1. strontium silver oxide SrAgO2 [P4/mmm]: DFT-PBEsol (remark: without LO-TO splitting) highest phonon wavenumber at q = 0 (without LO–TO splitting) 564 cm-1
2. HfPt2Se6 [P-3m1], at 8 GPa: r²SCAN+D3(BJ) (remark: without LO-TO splitting) highest phonon wavenumber at q = 0 (without LO–TO splitting) 255 cm-1
3. V-Ni-Pt-Pd compound V2Ni2PtPd [Pmm2], (100) in-plane biaxial strain of -0.5%: DFT-r2SCAN (remark: without LO-TO splitting) highest phonon wavenumber at q = 0 (without LO–TO splitting) 277 cm-1
4. Mg-Nb-Pd compound Mg2NbPd3 [P4/mmm], +2% equibiaxial strain in (100), other strain components zero: DFT-PBEsol (remark: without LO-TO splitting) highest phonon wavenumber at q = 0 (without LO–TO splitting) 267 cm-1
5. barium ruthenium indium oxide Ba2RuInO6 [Fm-3m]: DFT-HSE06 (remark: not the ground state; without LO-TO splitting) highest phonon wavenumber at q = 0 (without LO–TO splitting) 785 cm-1
6. scandium zirconium tantalum oxide ScZrTaO6 [P4_2nm], (001) in-plane biaxial strain of +1.2%: MACE-MPA-0+D3(BJ) (machine-learned potential) (remark: without LO-TO splitting) highest phonon wavenumber at q = 0 (without LO–TO splitting) 789 cm-1
7. GaSc3Se3Te3 [Pm]: rVV10 (remark: without LO-TO splitting) highest phonon wavenumber at q = 0 (without LO–TO splitting) 268 cm-1
8. Sc4Se3SCl4 [Fmm2], (001) in-plane biaxial strain of +1%: SevenNet-l3i5+D3(BJ) (machine-learned potential) (remark: without LO-TO splitting) highest phonon wavenumber at q = 0 (without LO–TO splitting) 309 cm-1
9. lanthanum silver arsenide LaAgAs [P6_3/mmc]: PET-MAD-S 1.6 (machine-learned potential) (remark: without LO-TO splitting) highest phonon wavenumber at q = 0 (without LO–TO splitting) 170 cm-1
10. Mg2ZnC3N6 [C2/m], at 16 GPa: DFT-r2SCAN (remark: without LO-TO splitting) highest phonon wavenumber at q = 0 (without LO–TO splitting) 2212 cm-1
11. beryllium zinc sulfide BeZnS2 [I-42d]: SevenNet-l3i5 (machine-learned potential) (remark: without LO-TO splitting) highest phonon wavenumber at q = 0 (without LO–TO splitting) 543 cm-1
12. AgGa3As2Te2 [P-4m2]: DFT-r2SCAN (remark: without LO-TO splitting) highest phonon wavenumber at q = 0 (without LO–TO splitting) 258 cm-1
13. scandium indium aluminum nitride ScInAl2N4 [R-3m], at 2.5 GPa: DFT-r2SCAN (remark: without LO-TO splitting) highest phonon wavenumber at q = 0 (without LO–TO splitting) 753 cm-1
14. Y6SnSiC2 [Fm-3m]: MACE-MPA-0 (machine-learned potential) (remark: without LO-TO splitting) highest phonon wavenumber at q = 0 (without LO–TO splitting) 473 cm-1
15. Co-Mg compound CoMg [Pm-3m]: DFT (LDA) (remark: without LO-TO splitting) highest phonon wavenumber at q = 0 (without LO–TO splitting) 316 cm-1
16. cadmium silver gallium telluride Cd2AgGaTe4 [I-42m], using the Mg2AgGaTe4 cell parameters: DFT-PBEsol (remark: without LO-TO splitting) highest phonon wavenumber at q = 0 (without LO–TO splitting) 199 cm-1
17. HfPt2S4Se2 [P-3m1], using the HfSn2S4Se2 cell parameters: r²SCAN+rVV10 (remark: without LO-TO splitting) highest phonon wavenumber at q = 0 (without LO–TO splitting) 315 cm-1
18. Nb-Ag compound Nb5Ag [Cmmm], uniaxial ε_[100] = +3%, ε⊥ = 0: MACE-MPA-0 (machine-learned potential) (remark: without LO-TO splitting) highest phonon wavenumber at q = 0 (without LO–TO splitting) 181 cm-1
19. BaHfAs2O8 [P-3]: SevenNet-0 (machine-learned potential) (remark: without LO-TO splitting) highest phonon wavenumber at q = 0 (without LO–TO splitting) 917 cm-1
20. zinc aluminum selenide Zn2Al2Se5 [P-3m1]: HSE06+D3 (remark: without LO-TO splitting) highest phonon wavenumber at q = 0 (without LO–TO splitting) 480 cm-1
21. Hf-Nb-In compound Hf2NbIn [P4/mmm]: DFT-PBEsol (remark: without LO-TO splitting) highest phonon wavenumber at q = 0 (without LO–TO splitting) 181 cm-1
22. Sn6SiO8 [F-43m], at 7.5 GPa: DFT-r2SCAN (remark: without LO-TO splitting) highest phonon wavenumber at q = 0 (without LO–TO splitting) 918 cm-1
23. Ca5Se4Te [I4/m]: PET-OMAD-S+D3(BJ) (machine-learned potential) (remark: without LO-TO splitting) highest phonon wavenumber at q = 0 (without LO–TO splitting) 256 cm-1
24. In3GaP2Sb2 [R3m]: DFT-r2SCAN (remark: without LO-TO splitting) highest phonon wavenumber at q = 0 (without LO–TO splitting) 341 cm-1
25. MgLa2ZrO6 [R-3]: DFT-r2SCAN (remark: without LO-TO splitting) highest phonon wavenumber at q = 0 (without LO–TO splitting) 704 cm-1
26. trichromium silicide [Pm-3n], -3.6% equibiaxial strain in (110), other strain components zero: DFT-HSE06 (remark: without LO-TO splitting) highest phonon wavenumber at q = 0 (without LO–TO splitting) 514 cm-1
27. lead mercury zinc sulfide PbHg2ZnS4 [I-42m]: PBEsol0+SOC (remark: without LO-TO splitting) highest phonon wavenumber at q = 0 (without LO–TO splitting) 311 cm-1
28. silver cadmium iodide [P-42m]: DFT-PBEsol (remark: without LO-TO splitting) highest phonon wavenumber at q = 0 (without LO–TO splitting) 145 cm-1
29. CaInAsO [P6_3mc]: DFT-r2SCAN (remark: without LO-TO splitting) highest phonon wavenumber at q = 0 (without LO–TO splitting) 564 cm-1
30. BaCaIn2AsP [C2/m], using the BaCaAg2AsP cell parameters: DFT-PBEsol (remark: without LO-TO splitting) highest phonon wavenumber at q = 0 (without LO–TO splitting) 309 cm-1
31. BAl3Sb4 [R3m], at 1 GPa: DFT-PBEsol (remark: without LO-TO splitting) highest phonon wavenumber at q = 0 (without LO–TO splitting) 550 cm-1
32. Ac2Lu2Te5S [Cm], -1.6% biaxial strain in the (010) plane: DFT-PBEsol (remark: without LO-TO splitting) highest phonon wavenumber at q = 0 (without LO–TO splitting) 215 cm-1